{"compound": "rhombohedral GeMg2O6Si", "space_group": "R3, No. 146", "system": "neutral Mg vacancy (site 1 of 2), relative to the pure elements, supercell of 40 atoms", "method": "DFT (LDA)", "remark": "doubtful: it includes the strain energy of another functional's geometry", "defect formation energy [eV]": 9.37}
{"compound": "spinel nickel orthogermanate", "system": "neutral O vacancy, relative to the pure elements, supercell of 28 atoms", "method": "r2SCAN+rVV10", "remark": "doubtful: it includes the strain energy of another functional's geometry", "defect formation energy [eV]": 4.17}
{"compound": "tetragonal BrCs2I5Sn", "space_group": "I4mm, No. 107", "system": "neutral I vacancy (site 2 of 2), relative to the pure elements, supercell of 36 atoms", "method": "DFT (PBEsol)", "remark": "doubtful", "defect formation energy [eV]": 0.77}
{"compound": "Mg2SiO4", "space_group": "Pbam", "system": "neutral O vacancy (3-fold site), 28-atom cell, from the pure elements", "method": "DFT (PBEsol)", "defect formation energy [eV]": 6.57}
{"compound": "orthorhombic B2C4Li", "space_group": "Amm2, No. 38", "system": "neutral B-on-Li antisite, relative to the pure elements, supercell of 28 atoms", "method": "WC", "remark": "doubtful: it includes the strain energy of another functional's geometry", "defect formation energy [eV]": 1.70}
{"compound": "hexagonal Cr2P3W", "space_group": "P-6m2, No. 187", "system": "neutral P vacancy (next to 6 Cr), relative to the pure elements, supercell of 24 atoms", "method": "PET-OMat-S (machine-learned potential)", "defect formation energy [eV]": 2.54}
{"compound": "calcite-type indium(III) borate", "system": "neutral In vacancy, relative to the pure elements, supercell of 40 atoms", "method": "DFT (LDA)", "remark": "doubtful: it includes the strain energy of another functional's geometry", "defect formation energy [eV]": 10.16}
{"compound": "trigonal InN3ScY", "space_group": "P3m1, No. 156", "system": "neutral In-on-Sc antisite (site 1 of 2), relative to the pure elements, supercell of 36 atoms", "method": "DFT (PBEsol)", "defect formation energy [eV]": 4.45}
{"compound": "monoclinic GeSiTi2", "space_group": "P2/m, No. 10", "system": "neutral Si vacancy, +1.5% biaxial strain in the (001) plane of the ordered structure, 24-atom supercell, referenced to the pure elements", "method": "DFT (PBEsol)", "defect formation energy [eV]": 2.33}
{"compound": "Al4N3P", "space_group": "P-43m", "system": "neutral H interstitial, 64-atom cell, from the pure elements", "method": "DFT (PBEsol)", "defect formation energy [eV]": -0.23}
{"compound": "tetragonal AlCu2GaSe4", "space_group": "I-4, No. 82", "system": "neutral Cu-on-Al antisite, relative to the pure elements, supercell of 40 atoms", "method": "DFT (LDA)", "remark": "doubtful: it includes the strain energy of another functional's geometry", "defect formation energy [eV]": 2.18}
{"compound": "orthorhombic Ag12SbSn3", "space_group": "Pmm2, No. 25", "system": "neutral Sn-on-Ag antisite (site 5 of 8), relative to the pure elements, supercell of 32 atoms", "method": "DFT (r2SCAN)", "defect formation energy [eV]": 0.86}
{"compound": "Cu2Al3", "space_group": "P-3m1", "system": "neutral Cu vacancy, 30-atom cell, Al-rich", "method": "DFT (PBE)", "defect formation energy [eV]": 0.19}
{"compound": "Nb2AsP", "space_group": "Cc", "system": "neutral Li interstitial, 32-atom cell, from the pure elements", "method": "r2SCAN+rVV10", "remark": "doubtful: it includes the strain energy of another functional's geometry", "defect formation energy [eV]": 0.84}
{"compound": "grattarolaite (Fe3O7P)", "system": "neutral O vacancy (3-fold site), relative to the pure elements, supercell of 33 atoms", "method": "DFT (LDA)", "remark": "not the ground state; doubtful: it includes the strain energy of another functional's geometry", "defect formation energy [eV]": 3.33}
{"compound": "orthorhombic HfO8Sn3", "space_group": "Cmmm, No. 65", "system": "neutral interstitial H atom, relative to the pure elements, supercell of 24 atoms", "method": "PET-MAD-S 1.6 (machine-learned potential)", "defect formation energy [eV]": 0.41}
{"compound": "cubic HfW4Zr", "space_group": "F-43m, No. 216", "system": "neutral W vacancy, relative to the pure elements, supercell of 24 atoms", "method": "PET-OMat-S (machine-learned potential)", "defect formation energy [eV]": 3.52}
{"compound": "c-boron nitride", "system": "neutral native B interstitial, supercell size: 32 atoms, chemical potential limit: B-rich", "method": "SevenNet-0 (machine-learned potential)", "defect formation energy [eV]": 5.71}
{"compound": "ilmenite-type MgSnO3", "space_group": "R-3", "system": "neutral Mg-on-Sn antisite, 40-atom cell, from the pure elements", "method": "DFT (PBE)", "remark": "doubtful: it includes the strain energy of another functional's geometry", "defect formation energy [eV]": 1.58}
{"compound": "NbMoS2Se2", "space_group": "P-6m2", "system": "neutral Mo vacancy, 24-atom cell, from the pure elements", "method": "PBE+D3(BJ)", "defect formation energy [eV]": 5.19}
{"compound": "cubic Ge4Si3Sn", "space_group": "P-43m, No. 215", "system": "neutral Sn-on-Si antisite, relative to the pure elements, supercell of 32 atoms", "method": "DFT (PBEsol)", "defect formation energy [eV]": 0.09}
{"compound": "BaSrNb2O6", "space_group": "P4/mmm", "system": "neutral O vacancy (4-fold site), 30-atom cell, from the pure elements", "method": "SevenNet-0 (machine-learned potential)", "defect formation energy [eV]": 5.97}
{"compound": "monoclinic Ge3N8Si3", "space_group": "C2, No. 5", "system": "neutral N vacancy (site 1 of 4), relative to the pure elements, supercell of 28 atoms", "method": "DFT (PBE)", "remark": "doubtful", "defect formation energy [eV]": 3.03}
{"compound": "triclinic C2Ge3Si3Sn2", "space_group": "P1, No. 1", "system": "neutral Si vacancy (site 2 of 3), relative to the pure elements, supercell of 30 atoms", "method": "SevenNet-l3i5 (machine-learned potential)", "remark": "doubtful: it relaxed to a cell whose proportions differ from the given one's by over 8%", "defect formation energy [eV]": 1.38}
{"compound": "monoclinic GeN8Si5", "space_group": "Pm, No. 6", "system": "neutral Si vacancy (site 3 of 5), relative to the pure elements, supercell of 28 atoms", "method": "DFT (PBE)", "defect formation energy [eV]": 11.14}
{"compound": "orthorhombic H4HfZr", "space_group": "Imma, No. 74", "system": "neutral interstitial O atom, relative to the pure elements, supercell of 24 atoms", "method": "DFT (LDA)", "remark": "doubtful: it includes the strain energy of another functional's geometry", "defect formation energy [eV]": -4.08}
{"compound": "zinc blende indium monoarsenide", "space_group": "F-43m, No. 216", "system": "neutral As vacancy, supercell size: 32 atoms, chemical potential limit: As-rich", "method": "MACE-MPA-0+D3(BJ) (machine-learned potential)", "defect formation energy [eV]": 1.63}
{"compound": "rhombohedral N2TiZr", "space_group": "R-3m, No. 166", "system": "neutral interstitial B atom, relative to the pure elements, supercell of 32 atoms", "method": "MACE-MPA-0 (machine-learned potential)", "defect formation energy [eV]": 3.55}
{"compound": "Pt3NiGeSi3", "space_group": "Pm", "system": "neutral H interstitial, 32-atom cell, from the pure elements", "method": "vdW-DF-cx", "remark": "doubtful: it includes the strain energy of another functional's geometry", "defect formation energy [eV]": 0.96}
{"compound": "diyttrium triselenide", "system": "neutral Y vacancy in a sheet, supercell size: 35 atoms, chemical potential limit: Y-rich", "method": "DFT (PBE)", "defect formation energy [eV]": 7.55}
{"compound": "1T-titanium(IV) selenide", "space_group": "P-3m1, No. 164", "system": "neutral interstitial Cu atom, relative to the pure elements, supercell of 27 atoms", "method": "r2SCAN+D3(BJ)", "defect formation energy [eV]": 0.06}
{"compound": "β-K2SO4-type dibarium silicate", "system": "neutral Ba vacancy (20-fold site), relative to the pure elements, supercell of 28 atoms", "method": "BLYP+D3", "remark": "doubtful: it includes the strain energy of another functional's geometry", "defect formation energy [eV]": 9.06}